DFT results

PBE+U predicts that Be2MgZn2O5 in Cm, No. 8 (remark: doubtful: it includes the strain energy of another functional's geometry) has an energy of mixing from Be2Zn3O5 and Be2Mg3O5 in the Imm2 structure of -2.717 meV/atom.